r2SCAN gives Gd2Pt (Pnma) a shear elastic modulus of 20 GPa and a Young's modulus of 55 GPa. PBE predicts that CsCl-type PdAl has a shear elastic modulus of 51.6 GPa and a Young's modulus of 139 GPa. r2SCAN+rVV10 predicts that Hg2O (P6122) has a shear elastic modulus of 12 GPa and a Young's modulus of 32 GPa. r2SCAN predicts that MgZrS2 (P63/mmc) has a shear elastic modulus of 75 GPa and a Young's modulus of 183 GPa. r2SCAN gives Be4MoO3N2 (Pmn21) a shear elastic modulus of 167 GPa and a Young's modulus of 399 GPa. PBE predicts that Heusler Pd2HfGa has a shear elastic modulus of 11.9 GPa and a Young's modulus of 35 GPa. r2SCAN+rVV10 gives SnNb2O6 (C2/c) a shear elastic modulus of 61 GPa and a Young's modulus of 156 GPa. r2SCAN+rVV10 gives ScSCl (F-43m) (spin-unpolarized) a shear elastic modulus of 19 GPa and a Young's modulus of 48 GPa. r2SCAN gives ScPt (Pnma) a shear elastic modulus of 39 GPa and a Young's modulus of 106 GPa. r2SCAN predicts that EuNi5InAs2 (P4/mmm) has a shear elastic modulus of 37 GPa and a Young's modulus of 100 GPa. r2SCAN+rVV10 predicts that RbPb2Ta3O10 (P4/mmm) has a shear elastic modulus of 31 GPa and a Young's modulus of 86 GPa. r2SCAN+rVV10 predicts that hexagonal Rb3Bi (P63/mmc) has a shear elastic modulus of 6 GPa and a Young's modulus of 14 GPa. r2SCAN+rVV10 gives BiPd2O4 (I41/a) a shear elastic modulus of 50 GPa and a Young's modulus of 136 GPa. r2SCAN predicts that MgNi2Ga (Fm-3m) has a shear elastic modulus of 45 GPa and a Young's modulus of 121 GPa. r2SCAN predicts that BaYTa2N5 (P4/mmm) has a shear elastic modulus of 96 GPa and a Young's modulus of 248 GPa. r2SCAN predicts that ScW3OsB5 (Cmcm) has a shear elastic modulus of 177 GPa and a Young's modulus of 446 GPa. r2SCAN+rVV10 gives BaMn(BO3)2 (R-3) a shear elastic modulus of 49 GPa and a Young's modulus of 130 GPa. PBE predicts that TaCrB3 (Cmcm) (spin-unpolarized) has a shear elastic modulus of 211 GPa and a Young's modulus of 512 GPa. r2SCAN predicts that Ni4GaAs (Pmn21) (spin-unpolarized) has a shear elastic modulus of 43 GPa and a Young's modulus of 118 GPa. r2SCAN+rVV10 predicts that CsLuS2 (R-3m) has a shear elastic modulus of 31 GPa and a Young's modulus of 78 GPa. r2SCAN predicts that FeBe3 (Pm-3m) has a shear elastic modulus of 114 GPa and a Young's modulus of 275 GPa. r2SCAN gives ZnTa2O6 (Pbcn) a shear elastic modulus of 71 GPa and a Young's modulus of 189 GPa. PBE predicts that Cr5CoB4 (P4/m) (no spin) has a shear elastic modulus of 189 GPa and a Young's modulus of 469 GPa. r2SCAN predicts that BeF2 (C2/c) has a shear elastic modulus of 18.1 GPa and a Young's modulus of 41 GPa. r2SCAN predicts that BaAgSn (P63/mmc) has a shear elastic modulus of 12 GPa and a Young's modulus of 32 GPa. r2SCAN predicts that LiBeAs (P4/nmm) has a shear elastic modulus of 38 GPa and a Young's modulus of 92 GPa. r2SCAN gives Eu2Ga3Ge (P-6m2) a shear elastic modulus of 42 GPa and a Young's modulus of 100 GPa. r2SCAN predicts that RuB (I41md) has a shear elastic modulus of 181 GPa and a Young's modulus of 458 GPa. r2SCAN predicts that Lu3Zn11 (Immm) has a shear elastic modulus of 40.2 GPa and a Young's modulus of 105 GPa. r2SCAN gives NaOsGe4 (I4/mcm) (no spin) a shear elastic modulus of 42 GPa and a Young's modulus of 100 GPa. r2SCAN gives Ca2Ni5Zn5 (Cmmm) a shear elastic modulus of 52 GPa and a Young's modulus of 135 GPa. r2SCAN gives Ni2HfO4 (I41/a) a shear elastic modulus of 100 GPa and a Young's modulus of 264 GPa.